Within PBEsol, ZnIn2SiN4 [Fmm2] is found to have a conduction-band effective mass of 0.15 m0.
Within HSEsol, Nb4Co4Si3Ge [P-43m] is found to have a conduction-band effective mass of 0.24 m0.